DFT results

Within r2SCAN meta-GGA, silver disilicate (P2/c) (remark: doubtful: the cell may not be fully relaxed) is found to have a conventional-cell β of 115.3 deg.